When hexagonal MgAgGa (P-62m, hexagonal) is calculated with r2SCAN, the mean Bader basin volume V_Bader of Mg is 6.3 Å3, the mean Bader basin volume V_Bader of Ag is 25.0 Å3 and the mean Bader basin volume V_Bader of Ga is 21.8 Å3.

We ran r2SCAN on tetragonal Pt2RhIn (I-4m2, tetragonal) and found that its magnitude of m_s(Pt) with SOC is 0.00 Bohr magnetons, its magnitude of m_s(Rh) with SOC is 0.00 Bohr magnetons and its total spin magnetic moment with spin-orbit coupling is 0.00 μB per formula unit.

We ran r2SCAN+rVV10 on 1T-TaS2 (P-3m1) and found that its L* (CIELAB colour) is 70, its a* is -3, its b* value is 21 and its CIELAB chroma C* is 21.

When orthorhombic SrGa2B2O7 (Cmcm, orthorhombic) is calculated with r2SCAN shifted to the HSE06 gap, the zero-frequency electronic refractive index is 1.70, the electronic dielectric constant is 2.88, the RI at 589 nm is 1.71, the long-wavelength birefringence is 0.064, the double refraction for 589 nm light is 0.066 and the Abbe coefficient is 62.

We ran r2SCAN on hexagonal Y2MnRu3 (P6_3/mmc, hexagonal) and found that its imaginary part of the dielectric constant due to interband transitions at 0.5 eV is 78, its imaginary part of the dielectric constant due to interband transitions at 0.75 eV is 66, its imaginary part of the dielectric constant due to interband transitions at 1 eV is 52, its imaginary part of the dielectric constant due to interband transitions at 1.25 eV is 46, its imaginary part of the dielectric constant due to interband transitions at 1.5 eV is 35 and its imaginary part of the dielectric constant due to interband transitions at 2 eV is 25.

We ran r2SCAN on trigonal V10Ge7 (P-31m, trigonal) and found that its net magnetic moment μ is 0.10 μ_B/atom.

When trigonal Zr2O (P-31m, trigonal) is calculated with r2SCAN, the plasma frequency ω_p is 2.54 eV, the Fermi velocity v_F (rms) is 3.54 ×10⁵ m/s, the ρ_0λ product is 28.3 ×10⁻¹⁶ Ω m², the smallest principal plasma frequency is 1.93 eV, the maximum plasma energy ħω_p is 3.46 eV and the resistivity–mean free path product along the best axis is 16.6 ×10⁻¹⁶ Ω m².

When monoclinic La4InGe (P2_1/m, monoclinic) is calculated with r2SCAN, the Ge magnetic moment is -0.03 Bohr magnetons.

When Ca5Pd4Au (P4/mmm) is calculated with r2SCAN, the Fermi-level DOS projected onto Ca 3d orbitals (per eV per Ca atom) is 0.31, the Fermi-level DOS projected onto Pd 4d orbitals (per eV per Pd atom) is 0.11 and the Fermi-level DOS projected onto Au 5d orbitals (per eV per Au atom) is 0.043.

We ran HSE06 on NaTl2VCl6 (C2/m) and found that its theoretical bandgap energy is 2.87 eV.

We ran r2SCAN on orthorhombic MnIr3 (Pmmn, orthorhombic) and found that its log-log slope of magnetic moment versus volume is 1.22 and its bulk modulus is 278 GPa.

We ran HSE06 on rhombohedral PaOAt2 (R3m, rhombohedral) and found that its theoretical smallest valence-to-conduction band separation at the same k-point is 1.34 eV.